We ran transition-state theory with Eckart tunneling on CCSD(T)//ωB97X-D3(BJ) on the gas-phase ligand exchange WO2Cl2 + AlH(CH3)2 → WH(O)2Cl + Al(CH3)2Cl (remark: not checked against measurements; in ωB97M-V at 300 °C it's limited by collisions, so only an upper bound; overstated, as the saddle lies below the reactants; its basis overbinds saddles with such heavy atoms, so the barrier is probably too low) and found that its common logarithm of the high-pressure limiting rate coefficient in cm³ molecule⁻¹ s⁻¹ at 100 °C is -9.5, its common logarithm of the high-pressure limiting rate coefficient in cm³ molecule⁻¹ s⁻¹ at 200 °C is -9.4, its common logarithm of the high-pressure limiting rate coefficient in cm³ molecule⁻¹ s⁻¹ at 300 °C is -9.5 and its common logarithm of the high-pressure limiting rate coefficient in cm³ molecule⁻¹ s⁻¹ at 400 °C is -9.8.